r²SCAN run on hexagonal Ni6ZnAl (No. 187) finished: spontaneous magnetization = 0.32 T, spin polarization P at the Fermi energy = -59 %
r²SCAN run on MgInGa2 (P4/mmm) finished: unscreened Drude plasma energy = 9.59 eV, minimum unscreened plasma energy over polarizations = 9.42 eV, lowest plasmon energy = 12.68 eV, plasmonic figure of merit −ε′/ε″ at 633 nm = 2.1, absorptance averaged over the solar spectrum in the opaque limit = 12 %, visible light transmittance of a 10 nm film = 13 %